{"compound": "Ag6ZnGa", "space_group": "P-1", "method": "r2SCAN", "electrons per atom (filled shells, Ag 4d)": 9.8, "band centre from the Fermi level (filled shells, Ag 4d) [eV]": -4.94, "electrons per atom (filled shells, Zn 3d)": 10, "band centre from the Fermi level (filled shells, Zn 3d) [eV]": -7.57, "electrons per atom (filled shells, Ga 4s)": 1.5, "band centre from the Fermi level (filled shells, Ga 4s) [eV]": -6.18}
{"compound": "Rb3Na3MgBr8", "space_group": "R-3m", "method": "r²SCAN+rVV10", "electrons per atom (filled shells, Rb 4p)": 6.0, "band centre from the valence band top (filled shells, Rb 4p) [eV]": -9.04, "electrons per atom (filled shells, Br 4p)": 5.8, "band centre from the valence band top (filled shells, Br 4p) [eV]": -0.80}
{"compound": "ScHf2Pd9", "space_group": "P4/mmm", "method": "r2SCAN", "electrons per atom (filled shells, Sc 3d)": 1.7, "band centre from the Fermi level (filled shells, Sc 3d) [eV]": -2.66, "electrons per atom (filled shells, Hf 5d)": 2.7, "band centre from the Fermi level (filled shells, Hf 5d) [eV]": -3.30, "electrons per atom (filled shells, Pd 4d)": 9.3, "band centre from the Fermi level (filled shells, Pd 4d) [eV]": -3.15}
{"compound": "YRh2Sn", "space_group": "P63/mmc, #194", "method": "r2SCAN", "electrons per atom (filled shells, Y 4d)": 1.9, "band centre from the Fermi level (filled shells, Y 4d) [eV]": -2.44, "electrons per atom (filled shells, Rh 4d)": 8.5, "band centre from the Fermi level (filled shells, Rh 4d) [eV]": -2.19, "electrons per atom (filled shells, Sn 5s)": 1.3, "band centre from the Fermi level (filled shells, Sn 5s) [eV]": -8.13}
{"compound": "Ca2Bi3", "space_group": "Pnna, #52", "method": "r²SCAN+rVV10", "electrons per atom (filled shells, Bi 6s)": 1.9, "band centre from the Fermi level (filled shells, Bi 6s) [eV]": -10.78, "electrons per atom (filled shells, Bi 6p)": 3.9, "band centre from the Fermi level (filled shells, Bi 6p) [eV]": -2.35}
{"compound": "WMoTeSe3", "space_group": "P-6m2", "method": "r²SCAN+rVV10", "electrons per atom (filled shells, W 5d)": 5.0, "band centre from the valence band top (filled shells, W 5d) [eV]": -3.41, "electrons per atom (filled shells, Mo 4d)": 5.4, "band centre from the valence band top (filled shells, Mo 4d) [eV]": -2.83, "electrons per atom (filled shells, Te 5s)": 1.8, "band centre from the valence band top (filled shells, Te 5s) [eV]": -11.38}
{"compound": "Ba2AgZnSn2", "space_group": "P-6m2, #187", "method": "r2SCAN", "electrons per atom (filled shells, Sn 5s)": 1.7, "band centre from the Fermi level (filled shells, Sn 5s) [eV]": -6.82, "electrons per atom (filled shells, Sn 5p)": 4.0, "band centre from the Fermi level (filled shells, Sn 5p) [eV]": -1.29}
{"compound": "C14H10CuN6O4", "space_group": "Cc", "method": "r²SCAN+rVV10", "electrons per atom (filled shells, N 2p)": 3.2, "band centre from the valence band top (filled shells, N 2p) [eV]": -5.86, "electrons per atom (filled shells, H 1s)": 0.6, "band centre from the valence band top (filled shells, H 1s) [eV]": -6.64}
{"compound": "HfPdIn", "space_group": "P-62c, #190", "method": "r2SCAN", "electrons per atom (filled shells, Hf 5d)": 2.9, "band centre from the Fermi level (filled shells, Hf 5d) [eV]": -2.36, "electrons per atom (filled shells, Pd 4d)": 9.2, "band centre from the Fermi level (filled shells, Pd 4d) [eV]": -3.87, "electrons per atom (filled shells, In 5s)": 1.1, "band centre from the Fermi level (filled shells, In 5s) [eV]": -6.38}
{"compound": "NaLaNiWO6", "space_group": "P21/m, #11", "method": "r²SCAN+U", "electrons per atom (filled shells, La 5d)": 1.1, "band centre from the valence band top (filled shells, La 5d) [eV]": -2.78, "electrons per atom (filled shells, La 4f)": 0.2, "band centre from the valence band top (filled shells, La 4f) [eV]": -1.76, "electrons per atom (filled shells, Ni 3d)": 8.2, "band centre from the valence band top (filled shells, Ni 3d) [eV]": -2.33}
{"compound": "Pd3TiSe4", "space_group": "P-43m", "method": "r²SCAN+rVV10", "electrons per atom (filled shells, Pd 4d)": 9.0, "band centre from the Fermi level (filled shells, Pd 4d) [eV]": -3.15, "electrons per atom (filled shells, Ti 3d)": 2.9, "band centre from the Fermi level (filled shells, Ti 3d) [eV]": -2.29, "electrons per atom (filled shells, Se 4p)": 4.4, "band centre from the Fermi level (filled shells, Se 4p) [eV]": -3.72}
{"compound": "MgZr4Ir5", "space_group": "P4/mmm, #123", "method": "r2SCAN", "electrons per atom (filled shells, Zr 4d)": 3.0, "band centre from the Fermi level (filled shells, Zr 4d) [eV]": -3.58, "electrons per atom (filled shells, Ir 5d)": 8.1, "band centre from the Fermi level (filled shells, Ir 5d) [eV]": -3.34}